Computed values

monoclinic hafnia (No. 14), tungsten–tin complex (W_Hf–Sn_Hf), charge 0, spin 1, about C1 symmetry, nucleus: O with 1 W at 2.13 Å and 3 Hf at 2.14 to 2.26 Å, 2.13 Å from the atom with the most spin; DD-PBE0 on HSE06 geometries; isotropic hyperfine parameter a for ¹⁷O: -0.26 MHz; ¹⁷O anisotropic hfi parameter (A∥ − a)/2: -2.64 MHz; ¹⁷O quadrupole coupling constant: -1.96 MHz; atomic spin population (Voronoi partitioning): 0.060 electrons
monoclinic zirconium dioxide (No. 14), tantalum–aluminum complex (Ta_Zr–Al_Zr), charge -1, spin 1/2, about C1 symmetry, nucleus: O with 1 Ta at 2.02 Å and 2 Zr at 2.12 to 2.14 Å, 2.02 Å from the atom with the most spin; HSE06; isotropic hyperfine parameter a for ¹⁷O: 3.25 MHz; ¹⁷O anisotropic hfi parameter (A∥ − a)/2: -2.68 MHz; ¹⁷O quadrupole coupling constant: -1.49 MHz; EFG asymmetry parameter η: 0.46; atomic spin population (Voronoi partitioning): 0.024 electrons
alpha-Al2O3 (R-3c), interstitial Co, charge +1, spin 1, about S6 symmetry, nucleus: O with 4 Al at 1.88 to 2.03 Å and 1 Co at 2.05 Å, 2.05 Å from the atom with the most spin, mean of 6 alike; r²SCAN on HSE06 geometries (remark: in a test radical the isotropic part was over 25% off the all-electron value); isotropic hyperfine parameter a for ¹⁷O: -20.6 MHz; ¹⁷O anisotropic hfi parameter (A∥ − a)/2: -4.22 MHz
ordered Hf0.5Zr0.5O2 (No. 7), lanthanum–aluminum complex (La_Zr–Al_Hf), polar orthorhombic phase, Hf and Zr in alternate (001) planes, charge -1, spin 1/2, about C1 symmetry, nucleus: O with 2 Zr at 2.05 to 2.16 Å and 1 Hf at 2.12 Å, 4.57 Å from the atom with the most spin; DD-PBE0 on HSE06 geometries (remark: this charge is never the stable one); isotropic hyperfine parameter a for ¹⁷O: -2.23 MHz; ¹⁷O anisotropic hfi parameter (A∥ − a)/2: -2.94 MHz; ¹⁷O quadrupole coupling constant: 1.64 MHz; atomic spin population (Voronoi partitioning): 0.015 electrons